Simulation summary

compound; space group; theory; remark; energy of mixing from KInS2 and KGaS2 in the Pna21 structure [meV/atom]
K₄InGa₃S₈; P1; HSEsol; doubtful: it includes the strain energy of another functional's geometry; 2.111